r2SCAN predicts that Ba<sub>4</sub>Pd<sub>3</sub>Pt (Pmm2) has an electron occupation of the 5p subshell per barium atom of 6.0, a Ba 5p-band center vs. E<sub>F</sub> (occupied states) of -13.62 eV, an electron occupation of the 4d subshell per palladium atom of 9.7, a Pd 4d-band center vs. E<sub>F</sub> (occupied states) of -2.31 eV, an electron occupation of the 5d subshell per platinum atom of 9.5 and a Pt 5d-band center vs. E<sub>F</sub> (occupied states) of -2.33 eV.
r²SCAN+rVV10 predicts that C<sub>14</sub>H<sub>10</sub>N<sub>6</sub>S<sub>4</sub>Zn (P2<sub>1</sub>2<sub>1</sub>2) has an electron occupation of the 1s subshell per hydrogen atom of 0.6, a centre of gravity of the occupied H 1s states with respect to the top of the valence band of -6.92 eV, an electron occupation of the 3p subshell per sulfur atom of 4.3 and a centre of gravity of the occupied S 3p states with respect to the top of the valence band of -1.73 eV.
r2SCAN predicts that HfZrRh<sub>2</sub>Bi<sub>2</sub> (Pm) has an electron occupation of the 6s subshell per bismuth atom of 1.6, a centre of gravity of the occupied Bi 6s states with respect to the top of the valence band of -11.55 eV, an electron occupation of the 6p subshell per bismuth atom of 3.5 and a centre of gravity of the occupied Bi 6p states with respect to the top of the valence band of -3.34 eV.
r²SCAN+U+rVV10 gives KBiCuCl<sub>6</sub> (C2) an electron occupation of the 3p subshell per potassium atom of 6.0, a centre of gravity of the occupied K 3p states with respect to the top of the valence band of -11.60 eV, an electron occupation of the 6s subshell per bismuth atom of 2.0, a centre of gravity of the occupied Bi 6s states with respect to the top of the valence band of -8.73 eV, an electron occupation of the 6p subshell per bismuth atom of 1.8 and an electron occupation of the 3d subshell per copper atom of 9.3.
r2SCAN predicts that K3Hg2Cl2F5 (I4/mmm) has an electron occupation of the 3p subshell per potassium atom of 6.0, a centre of gravity of the occupied K 3p states with respect to the top of the valence band of -12.06 eV, an electron occupation of the 5d subshell per mercury atom of 9.9, a centre of gravity of the occupied Hg 5d states with respect to the top of the valence band of -4.65 eV, an electron occupation of the 3p subshell per chlorine atom of 5.6 and a centre of gravity of the occupied Cl 3p states with respect to the top of the valence band of -1.78 eV.
r2SCAN predicts that MgZr<sub>4</sub>SnC<sub>2</sub> (P-6m2) has an electron occupation of the 2p subshell per carbon atom of 3.3 and a C 2p-band center vs. E<sub>F</sub> (occupied states) of -3.29 eV.
r²SCAN+rVV10 gives C<sub>22</sub>H<sub>42</sub>Cl<sub>4</sub>N<sub>4</sub>Pd (C2/m) an electron occupation of the 2p subshell per carbon atom of 2.9, a centre of gravity of the occupied C 2p states with respect to the top of the valence band of -5.25 eV, an electron occupation of the 3p subshell per chlorine atom of 5.5 and a centre of gravity of the occupied Cl 3p states with respect to the top of the valence band of -1.85 eV.
r2SCAN gives NaLaNb<sub>2</sub>O<sub>7</sub> (I-4m2) an electron occupation of the 5d subshell per lanthanum atom of 1.1, a centre of gravity of the occupied La 5d states with respect to the top of the valence band of -2.75 eV, an electron occupation of the 4f subshell per lanthanum atom of 0.2, a centre of gravity of the occupied La 4f states with respect to the top of the valence band of -1.65 eV, an electron occupation of the 4d subshell per niobium atom of 2.5 and a centre of gravity of the occupied Nb 4d states with respect to the top of the valence band of -3.85 eV.
r2SCAN predicts that ZrTa<sub>2</sub>Ir<sub>2</sub>Ga<sub>2</sub> (R-3m) has an electron occupation of the 4s subshell per gallium atom of 1.2, a Ga 4s-band center vs. E<sub>F</sub> (occupied states) of -7.03 eV, an electron occupation of the 4p subshell per gallium atom of 2.5 and a Ga 4p-band center vs. E<sub>F</sub> (occupied states) of -3.02 eV.
r²SCAN+rVV10 gives C<sub>6</sub>H<sub>16</sub>Br<sub>4</sub>N<sub>2</sub>Pb (P2<sub>1</sub>/c) an electron occupation of the 2p subshell per nitrogen atom of 4.0, a centre of gravity of the occupied N 2p states with respect to the top of the valence band of -8.68 eV, an electron occupation of the 1s subshell per hydrogen atom of 0.6, a centre of gravity of the occupied H 1s states with respect to the top of the valence band of -7.09 eV, an electron occupation of the 6s subshell per lead atom of 2.0 and a centre of gravity of the occupied Pb 6s states with respect to the top of the valence band of -6.61 eV.
r2SCAN gives Ni<sub>9</sub>Ge<sub>2</sub>As (P4/mmm) an electron occupation of the 4s subshell per arsenic atom of 1.7, an As 4s-band center vs. E<sub>F</sub> (occupied states) of -12.86 eV, an electron occupation of the 4p subshell per arsenic atom of 3.7 and an As 4p-band center vs. E<sub>F</sub> (occupied states) of -6.00 eV.
r²SCAN+rVV10 gives SeI<sub>2</sub>Cl<sub>6</sub> (C2/c) an electron occupation of the 4p subshell per selenium atom of 3.0, an electron occupation of the 5p subshell per iodine atom of 4.7, a centre of gravity of the occupied I 5p states with respect to the top of the valence band of -1.73 eV, an electron occupation of the 3p subshell per chlorine atom of 5.2 and a centre of gravity of the occupied Cl 3p states with respect to the top of the valence band of -2.99 eV.
r2SCAN predicts that Ba5Ga5Ge (P-6m2) has an electron occupation of the 5p subshell per barium atom of 5.9, a Ba 5p-band center vs. E<sub>F</sub> (occupied states) of -14.19 eV, an electron occupation of the 4s subshell per gallium atom of 1.2, a Ga 4s-band center vs. E<sub>F</sub> (occupied states) of -6.01 eV, an electron occupation of the 4p subshell per gallium atom of 2.6 and a Ga 4p-band center vs. E<sub>F</sub> (occupied states) of -2.49 eV.
r2SCAN predicts that Y3MnGa3Ge2 (P-62m) has an electron occupation of the 4d subshell per yttrium atom of 2.2, an Y 4d-band center vs. E<sub>F</sub> (occupied states) of -2.69 eV, an electron occupation of the 3d subshell per manganese atom of 5.7, a Mn 3d-band center vs. E<sub>F</sub> (occupied states) of -2.98 eV, an electron occupation of the 4s subshell per gallium atom of 1.1 and a Ga 4s-band center vs. E<sub>F</sub> (occupied states) of -6.82 eV.
r²SCAN+rVV10 gives Ti3O5(OH)2 (C2/m) an electron occupation of the 3d subshell per titanium atom of 2.0, a centre of gravity of the occupied Ti 3d states with respect to the top of the valence band of -2.81 eV, an electron occupation of the 2p subshell per oxygen atom of 4.9, a centre of gravity of the occupied O 2p states with respect to the top of the valence band of -2.14 eV, an electron occupation of the 1s subshell per hydrogen atom of 0.3 and a centre of gravity of the occupied H 1s states with respect to the top of the valence band of -5.77 eV.
r2SCAN predicts that LaRhZn<sub>3</sub> (P2<sub>1</sub>/m) has an electron occupation of the 5d subshell per lanthanum atom of 2.8, a La 5d-band center vs. E<sub>F</sub> (occupied states) of -2.54 eV, an electron occupation of the 4f subshell per lanthanum atom of 0.2, a La 4f-band center vs. E<sub>F</sub> (occupied states) of -1.68 eV, an electron occupation of the 4d subshell per rhodium atom of 8.6 and a Rh 4d-band center vs. E<sub>F</sub> (occupied states) of -2.19 eV.
r²SCAN+rVV10 predicts that Cs<sub>2</sub>Ca<sub>2</sub>NpS<sub>6</sub> (C2/m) has an electron occupation of the 5p subshell per cesium atom of 6.0, a centre of gravity of the occupied Cs 5p states with respect to the top of the valence band of -7.68 eV, an electron occupation of the 6d subshell per neptunium atom of 2.8, an electron occupation of the 5f subshell per neptunium atom of 3.9, a centre of gravity of the occupied Np 5f states with respect to the top of the valence band of -0.85 eV and an electron occupation of the 3p subshell per sulfur atom of 4.8.
r²SCAN+U gives Li<sub>3</sub>MnAsO<sub>6</sub> (C2) an electron occupation of the 3d subshell per manganese atom of 4.8, a centre of gravity of the occupied Mn 3d states with respect to the top of the valence band of -3.36 eV, an electron occupation of the 4s subshell per arsenic atom of 0.7, a centre of gravity of the occupied As 4s states with respect to the top of the valence band of -8.70 eV, an electron occupation of the 4p subshell per arsenic atom of 1.1 and a centre of gravity of the occupied As 4p states with respect to the top of the valence band of -5.05 eV.
r²SCAN+rVV10 gives C<sub>6</sub>H<sub>8</sub>NNaO<sub>5</sub> (Ima2) an electron occupation of the 2p subshell per carbon atom of 2.7, a centre of gravity of the occupied C 2p states with respect to the top of the valence band of -4.86 eV, an electron occupation of the 2p subshell per oxygen atom of 4.7, a centre of gravity of the occupied O 2p states with respect to the top of the valence band of -3.82 eV, an electron occupation of the 2p subshell per nitrogen atom of 1.9 and a centre of gravity of the occupied N 2p states with respect to the top of the valence band of -8.02 eV.
r2SCAN predicts that Ca<sub>2</sub>Ir<sub>4</sub>GaP<sub>3</sub> (P-4m2) has an electron occupation of the 5d subshell per iridium atom of 8.1, an Ir 5d-band center vs. E<sub>F</sub> (occupied states) of -3.50 eV, an electron occupation of the 4s subshell per gallium atom of 1.2, a Ga 4s-band center vs. E<sub>F</sub> (occupied states) of -7.45 eV, an electron occupation of the 4p subshell per gallium atom of 2.2 and a Ga 4p-band center vs. E<sub>F</sub> (occupied states) of -4.24 eV.
r2SCAN predicts that LaNiSn<sub>3</sub> (I4mm) has an electron occupation of the 5d subshell per lanthanum atom of 2.2, a La 5d-band center vs. E<sub>F</sub> (occupied states) of -2.89 eV, an electron occupation of the 4f subshell per lanthanum atom of 0.2, a La 4f-band center vs. E<sub>F</sub> (occupied states) of -1.42 eV, an electron occupation of the 3d subshell per nickel atom of 8.9 and a Ni 3d-band center vs. E<sub>F</sub> (occupied states) of -2.35 eV.
r2SCAN gives Y<sub>3</sub>AlGe<sub>2</sub> (Pnma) an electron occupation of the 4p subshell per germanium atom of 3.2 and a Ge 4p-band center vs. E<sub>F</sub> (occupied states) of -2.60 eV.
r2SCAN gives Na<sub>2</sub>UGeO<sub>6</sub> (P4<sub>2</sub>/m) an electron occupation of the 6d subshell per uranium atom of 1.7, a centre of gravity of the occupied U 6d states with respect to the top of the valence band of -3.04 eV, an electron occupation of the 5f subshell per uranium atom of 2.5, a centre of gravity of the occupied U 5f states with respect to the top of the valence band of -1.58 eV, an electron occupation of the 4s subshell per germanium atom of 0.6 and a centre of gravity of the occupied Ge 4s states with respect to the top of the valence band of -6.35 eV.
r2SCAN predicts that LaRhSi<sub>2</sub> (Pnma) has an electron occupation of the 3p subshell per silicon atom of 2.7 and a Si 3p-band center vs. E<sub>F</sub> (occupied states) of -3.43 eV.
r2SCAN predicts that SrY<sub>3</sub>Al<sub>8</sub> (R3m) has an electron occupation of the 4d subshell per yttrium atom of 2.2, an Y 4d-band center vs. E<sub>F</sub> (occupied states) of -1.82 eV, an electron occupation of the 3p subshell per aluminum atom of 2.3 and an Al 3p-band center vs. E<sub>F</sub> (occupied states) of -2.95 eV.
r2SCAN predicts that monoclinic double perovskite Sr<sub>2</sub>SmNbO<sub>6</sub> has an electron occupation of the 5d subshell per samarium atom of 1.3, a centre of gravity of the occupied Sm 5d states with respect to the top of the valence band of -2.12 eV, an electron occupation of the 4d subshell per niobium atom of 2.5, a centre of gravity of the occupied Nb 4d states with respect to the top of the valence band of -3.06 eV, an electron occupation of the 2p subshell per oxygen atom of 5.0 and a centre of gravity of the occupied O 2p states with respect to the top of the valence band of -1.47 eV.
r2SCAN predicts that NaTbP<sub>4</sub>O<sub>12</sub> (P2<sub>1</sub>/c) has an electron occupation of the 5d subshell per terbium atom of 1.1, a centre of gravity of the occupied Tb 5d states with respect to the top of the valence band of -3.49 eV, an electron occupation of the 3p subshell per phosphorus atom of 1.1, a centre of gravity of the occupied P 3p states with respect to the top of the valence band of -5.55 eV, an electron occupation of the 2p subshell per oxygen atom of 5.0 and a centre of gravity of the occupied O 2p states with respect to the top of the valence band of -2.68 eV.
r2SCAN gives ScHf<sub>3</sub>N<sub>2</sub> (P-3m1) an electron occupation of the 3d subshell per scandium atom of 1.7, a Sc 3d-band center vs. E<sub>F</sub> (occupied states) of -1.89 eV, an electron occupation of the 5d subshell per hafnium atom of 2.7, a Hf 5d-band center vs. E<sub>F</sub> (occupied states) of -2.22 eV, an electron occupation of the 2p subshell per nitrogen atom of 4.1 and a N 2p-band center vs. E<sub>F</sub> (occupied states) of -5.05 eV.
r²SCAN+rVV10 gives C<sub>8</sub>H<sub>15</sub>F<sub>6</sub>N<sub>2</sub>P (P2<sub>1</sub>/m) an electron occupation of the 2p subshell per carbon atom of 3.0, a centre of gravity of the occupied C 2p states with respect to the top of the valence band of -4.14 eV, an electron occupation of the 1s subshell per hydrogen atom of 0.7, a centre of gravity of the occupied H 1s states with respect to the top of the valence band of -5.00 eV, an electron occupation of the 3p subshell per phosphorus atom of 0.8 and a centre of gravity of the occupied P 3p states with respect to the top of the valence band of -7.26 eV.
r²SCAN+U predicts that FeIF<sub>3</sub> (P2<sub>1</sub>/c) has an electron occupation of the 3d subshell per iron atom of 5.6, a centre of gravity of the occupied Fe 3d states with respect to the top of the valence band of -7.36 eV, an electron occupation of the 5p subshell per iodine atom of 4.8, a centre of gravity of the occupied I 5p states with respect to the top of the valence band of -1.79 eV, an electron occupation of the 2p subshell per fluorine atom of 5.7 and a centre of gravity of the occupied F 2p states with respect to the top of the valence band of -4.70 eV.
r2SCAN gives Y<sub>2</sub>MgCu<sub>4</sub>Ga<sub>3</sub> (P-4m2) an electron occupation of the 4d subshell per yttrium atom of 2.1, an Y 4d-band center vs. E<sub>F</sub> (occupied states) of -2.13 eV, an electron occupation of the 3d subshell per copper atom of 9.7, a Cu 3d-band center vs. E<sub>F</sub> (occupied states) of -3.31 eV, an electron occupation of the 4s subshell per gallium atom of 1.3 and a Ga 4s-band center vs. E<sub>F</sub> (occupied states) of -6.63 eV.
r²SCAN+rVV10 gives AgBiO<sub>2</sub> (P2<sub>1</sub>/m) an electron occupation of the 2p subshell per oxygen atom of 5.0 and a centre of gravity of the occupied O 2p states with respect to the top of the valence band of -3.04 eV.